Calculated properties

crystal & space group & theory & remark & net moment [μB per atom] \\
\hline
Hf$_6$Ni$_7$Ga$_{16}$ & Fm-3m & r²SCAN & - & 0.00 \\
RbSnS$_4$ & P2$_1$/c & r2SCAN+rVV10 & - & 0.00 \\
Mg$_5$Ag$_3$ & P4/mmm & r²SCAN & - & 0.00 \\
PaRu$_2$In & Fm-3m & r²SCAN & - & 0.00 \\
Cd$_{12}$Zn$_3$GeSe$_{16}$ & I-43m & r2SCAN+rVV10 & - & 0.00 \\
Fe$_{64}$NiSi$_{63}$ & Pm-3m & r²SCAN & the magnetic order is undecided & 0.02 \\
olivine Mg$_2$SiO$_4$ & - & r2SCAN+U & - & 0.00 \\
Cu$_8$In$_7$SbSe$_8$S$_8$ & C2 & r2SCANh & - & 0.00 \\
β-Li$_2$TiO$_3$ & - & r2SCAN+rVV10 & - & 0.00 \\
Pt$_{11}$GaGe$_{24}$ & P2/m & r²SCAN & - & 0.00 \\
BaSi$_6$ON$_8$ & Imm2 & r²SCAN & - & 0.00 \\
Sb$_4$S$_3$ & R-3m & r2SCAN+rVV10 & - & 0.00 \\
Sc$_2$TlP & R-3m & HSE & - & 0.00 \\
CdAlSbTe & Pmn2$_1$ & r²SCAN & - & 0.00 \\
Mg$_2$CdZnS$_4$ & I-42m & r²SCAN & - & 0.00 \\
CdPo & F-43m & HSEsol & - & 0.00 \\
AgSnF6 & P-1 & r²SCAN & - & 0.00 \\
ordered Ag$_2$Te$_{0.5}$Se$_{2.5}$ & I4/m & r2SCAN+rVV10 & - & 0.00 \\
BaTiN2 & P4/nmm & HSE & - & 0.00 \\
Ta$_2$CSe$_2$ & P3m1 & vdW-DF-cx & - & 0.00 \\
CuHgInTe$_3$ & C222$_1$ & r²SCAN & - & 0.00 \\
BaGaN & P4/nmm & r²SCAN & - & 0.00 \\
Ce4Ge2Bi & I-42d & r2SCAN+rVV10 & - & 0.71 \\
Pd20Sb7 & R-3 & r2SCAN+rVV10 & - & 0.00 \\